Calculated properties

KCoF4 (Cmcm) / HSE / calculated E_gap: 4.3 eV
AlP (Pbca) / HSE / calculated E_gap: 2.8 eV; vs experiment: AlP (phase not stated): band gap 2.5 eV (indirect, at low temperature)
KSc(SO4)2 (Cm, #8) / PBE0 / calculated E_gap: 6.1 eV
Rb2NiH2 (I4/mmm) / HSE / calculated E_gap: 0.8 eV
BaTlAsP6 (P2_1/m, #11) / HSE / calculated E_gap: 2.0 eV
RaCd2As2 (P-3m1, #164) / HSEsol / calculated E_gap: 0.7 eV
WOBr3 (P42/mnm) / r²SCAN+U+rVV10 / calculated E_gap: 1.0 eV
PtICl (Pc, #7) / HSE / calculated E_gap: 1.9 eV
manganese tetraboride (Pnnm, #58) / GGA-PBE / calculated E_gap: 0.0 eV
LiBiSe2 (P-3m1) / an optimally tuned hybrid with spin-orbit coupling / calculated E_gap: 0.9 eV
Mn5Br6Cl6 (P1, #1) / r²SCAN+rVV10 / calculated E_gap: 0.1 eV
tetragonal zirconium oxysulfide / GW (G0W0@r²SCAN) / calculated E_gap: 1.9 eV
Se2IBr2Cl (R3) / HSE / calculated E_gap: 2.5 eV
Mg2TeSe (R32, #155) / HSE06+D3 / calculated E_gap: 3.0 eV
La2InTe4Cl (Pbam, #55) / r²SCAN+rVV10 / calculated E_gap: 0.4 eV
Rb2Ni4O8(NO3) (P3m1, #156) / r²SCAN+rVV10 / calculated E_gap: 0.0 eV
Cs2SiSe3 (C2/m, #12) / HSE / calculated E_gap: 3.1 eV
PbMgO3 (R3c, #161) / HSE / calculated E_gap: 2.2 eV
CdInBr3 (Cmcm, #63) / r²SCAN+rVV10 / calculated E_gap: 2.7 eV
Sc2MgNi2 (P4/mbm) / GGA-PBE / calculated E_gap: 0.0 eV
AlB3O3N(BO3) (P-6, #174) / HSE / calculated E_gap: 7.0 eV
LuBe2Si2 (I4/mmm, #139) / r²SCAN / calculated E_gap: 0.0 eV
CsAgTe (Cmcm, #63) / DD-r²SCANH with spin-orbit coupling / calculated E_gap: 3.2 eV
Rb2NbClF6 (Fmm2, #42) / HSE / calculated E_gap: 4.9 eV